DFT results

## La2MgTiO6 (P21/c), La on Mg's site, in the growth that favours it most
r2SCAN with HSE06 band edges results
remark: further charges may be stable
formation energy (EF = Eg/2): 1.02 eV

## SrZrₓSn₁₋ₓO₃ (x = 0.875) (Pnma), randomly substituted solid solution
DFT (r2SCAN) results
mixing enthalpy: -3.4 meV per atom
enthalpic interaction parameter: -0.153 eV per shared site
D_calc: 5.54 g/cm3
departure of the cell volume from Vegard's law (positive if larger): 0.0 %

## Mg3Ir3Si8 (F-43m), (111) surface, ending in Mg over 6 Si
DFT (r2SCAN) results
vacuum work function: 3.62 eV

## Ba₂Hf₇O₁₆ (R-3), neutral vacant Ba site, Ba-rich
DFT (r2SCAN) results
defect formation enthalpy ΔHf: 8.53 eV

## AlLa₃O (Pm-3m), (111) slab, top layer O, then La₃Al and, on the other side, top layer La₃Al, then O
r2SCAN+rVV10 results
average surface formation energy: 1.23 J/m2
half the trace of the mean surface stress tensor (tensile positive): 0.5 N/m

## HgCdS2 (Pmn21), Li on Hg's site, in the growth that favours it most
r2SCAN+rVV10 with HSE06 band edges results
formation energy (EF = Eg/2): 0.33 eV

## Ti0.633Zr0.367S3 (P21/m), random alloy
hybrid DFT (HSE06) results
band gap from the valence band maximum to the conduction band edge near k = (0.22, 0, −0.02): 1.67 eV
gap from the valence-band maximum to the conduction-band edge at zone-boundary k = (0.5, 0, −0.5): 1.72 eV
gap from the valence-band maximum to the conduction-band edge at zone-boundary k = (0.5, 0, 0): 1.79 eV

## C₁₀H₂₂O₄SeSn₂ (P-1)
r2SCAN+rVV10 results
energy of exfoliation: 10.8 meV/Å²
E_exf per atom: 21 meV per atom
vacuum level difference between the two sides of the monolayer: 0.10 eV